First-principles data

ordered Sn0.5Ge0.5Se2, 2D slab by HSE06@PBE -> conduction band minimum below the vacuum level 5.4 eV
ordered Mg0.5Cd0.5Cl2, 2D slab, in-plane uniaxial ε = +1%, ⊥ shortest lattice translation by DFT-PBEsol -> conduction band minimum below the vacuum level 3.6 eV
InB2N3, 2D slab by DFT-PBE -> conduction band minimum below the vacuum level 2.0 eV
ordered Mo0.5W0.5Se2, 2D slab by DFT-r2SCAN -> conduction band minimum below the vacuum level 3.7 eV
BiSb3Te6, 2D slab by DFT-PBEsol -> conduction band minimum below the vacuum level 4.5 eV
SnCdSSe, 2D slab, both in-plane lattice constants changed by -0.8% by DFT-HSE06 (remark: doubtful) -> conduction band minimum below the vacuum level 3.3 eV
Sc2SeTe2, sheet by DFT-HSE06 -> conduction band minimum below the vacuum level 4.3 eV
SnSe (tin monoselenide), 2D slab by PW91 -> conduction band minimum below the vacuum level 3.7 eV
MoSe2 (molybdenum diselenide), 2D slab by DFT-r2SCAN -> conduction band minimum below the vacuum level 4.0 eV
La2O2Sb2Se3S, 2D slab by revPBE+D3(BJ) (remark: doubtful) -> conduction band minimum below the vacuum level 4.7 eV
Ga3TeSeS, sheet, +0.75% biaxial strain in its plane by DFT-r2SCAN -> conduction band minimum below the vacuum level 3.8 eV
Sb2SeTe2, 2D slab, both in-plane lattice constants changed by +3% by DFT-PBE (remark: doubtful) -> conduction band minimum below the vacuum level 4.7 eV
AlS (aluminum monosulfide), 2D slab by SCAN -> conduction band minimum below the vacuum level 3.9 eV
Mo2S3Se, sheet, -2.4% biaxial strain in its plane by DFT (LDA) (remark: doubtful) -> conduction band minimum below the vacuum level 4.5 eV
InS (indium monosulfide), 2D slab, same cell size and shape as InSe by DFT-PBEsol -> conduction band minimum below the vacuum level 5.0 eV
Bi2S3 (bismuth(III) sulfide), 2D slab, both in-plane lattice constants changed by +2.4% by DFT-PBEsol -> conduction band minimum below the vacuum level 5.7 eV